DFT results

formula & symmetry & functional & V/N [Å3/atom] \\
\hline
MgZn3Hf4N8 & C2 & r2SCAN & 13.6 \\